First-principles data

With PBEsol, we obtain for Ti7Si4N13 (R-3m, No. 166) a shear modulus of 88 GPa and a Young's modulus of 209 GPa.
Calculations on CuS (R-3m) (spin-orbit: if heavy) with anisotropic Eliashberg theory in r2SCAN yield a superconducting temperature by anisotropic Eliashberg theory in r2SCAN, with any correction for spin-orbit coupling of 1.6 K.